Calculated properties

Li2AgP (P63/mmc), (0001) surface plane, 11.5 Å film
functional: GGA-PBEsol
vacuum work function: 1.89 eV

La2NiZnSb4 (P-4m2), neutral Zn vacancy, 32-atom cell
functional: r²SCAN
DOS near EF (about ±0.4 eV): 0.445 states/eV per atom

MgHf2N3I (P4/mmm), (110) surface plane, 9.0 Å film
functional: GGA-PBE
surface energy γ: 0.48 J m-2

GdTh2Fe9 (R3m)
functional: r²SCAN
net magnetization: 2.15 μ_B/atom